Computed values

[MACE-MPA-0 (machine-learned potential)] TiSiC₂ (P6₃mc), -1.5% [112̄0] uniaxial strain: energy relative to the unstrained cell = 1.532 meV/atom, uniaxial stress, positive in tension = -2.839 GPa